formula	symmetry	case	theory	remark	E_f [eV atom⁻¹]	measured
Ba3La6CoIr2	P-31m	-	DFT (PBEsol)	-	-0.27	-
Mo₂N₂SiW	P4mm, tetragonal	-	DFT (r2SCAN)	-	-0.16	-
SeSn₃Te₂	I4/mmm, tetragonal	-	DFT-LDA	doubtful: it includes the strain energy of another functional's geometry	-0.29	-
AlAsP₂Sb₂	I4/mmm, tetragonal	-	DFT (PBEsol)	-	-0.02	-
HfPtS₈TiZr	P2/m, monoclinic	-	SOGGA11	doubtful: it includes the strain energy of another functional's geometry	-1.08	-
Br₂O₆Sr	C2/c, monoclinic	-	TPSS	doubtful: it includes the strain energy of another functional's geometry	-0.65	-
AgLiS₄Sc₂	Ima2, orthorhombic	-	DFT (r2SCAN)	-	-1.68	-
Au₄In	Imma, orthorhombic	-	hybrid DFT (HSE06)	doubtful: it includes the strain energy of another functional's geometry	-0.09	-
As₂Ba₂CaCd₂MgN₂	Cm, monoclinic	-	DFT (PBEsol)	-	-0.63	-
LaP	Pm3̄m, cubic	-	MS0	-	-1.27	LaP (NaCl type, Fm-3m): formation enthalpy = -72.2 kcal/mol
C₁₂H₄I₄O₂S₄	P1̄, triclinic	-	r2SCAN+D3(BJ)	-	0.02	-
LaAu2InO4	C2/m	-	DFT (PBEsol)	-	-1.57	-
O₄PtTi	C2/m, monoclinic	-	SCAN+rVV10	-	-1.93	-
Hf2ZnAl	Pmmm	-	DFT (r2SCAN)	-	-0.28	-
C₂GaTa₃	P6₃/mmc, hexagonal	-	SCAN	doubtful: it includes the strain energy of another functional's geometry	-0.59	-
C₂Eu	C2/c, monoclinic	-	rMS-RPBEl	doubtful: it includes the strain energy of another functional's geometry	-0.12	C2Eu (phase not stated): formation enthalpy = -15 kcal/mol (298 K)
PdSiY	P6₃/mmc, hexagonal	-	hybrid DFT (HSE06)	-	-1.07	-
Ge₃O₈Pb₅	Cm, monoclinic	-	DFT (r2SCAN)	-	-1.24	-
BaBiSSe	R3m, rhombohedral	-	RPA@r2SCAN	-	-1.17	-
PbS₃Sr₂	Immm, orthorhombic	-	WC	-	-1.79	-
Al₃CoNiRu	P3̄m1, trigonal	P3̄m1 ordering, 100% unlike pairs	DFT (PBEsol)	-	-0.66	-
NbW3Se6Te2	P3m1	-	OFR2	doubtful: it includes the strain energy of another functional's geometry	-0.54	-
Ge₆MoV₂	C222, orthorhombic	-	PET-OMAD-S (machine-learned potential)	-	-0.26	-
BGaO₄Sr	Pnma, orthorhombic	-	DFT (r2SCAN)	-	-2.70	-
HfTi3C3Si	R3m	-	MACE-MPA-0 (machine-learned potential)	-	-0.84	-
Ga₄IrRh	P4/mmm, tetragonal	-	MS-B86bl	-	-0.44	-
Ru4NiCu5	P3m1	-	DFT (PBEsol)	-	0.19	-
Na2InGaSe4	Amm2	-	WC	doubtful: it includes the strain energy of another functional's geometry	-0.75	-
CuInIrZr	F4̄3m, cubic	-	SCAN	doubtful: it includes the strain energy of another functional's geometry	-0.55	-
MgMnO₃	Cmcm, orthorhombic	-	DFT (PBEsol)	not the ground state	-2.00	-
pseudocubic CdIn₂Se₄	-	-	hybrid DFT (HSE06)	-	-0.70	-
AsGe₃MoV	Cm, monoclinic	-	hybrid DFT (HSE06)	doubtful: it includes the strain energy of another functional's geometry	-0.18	-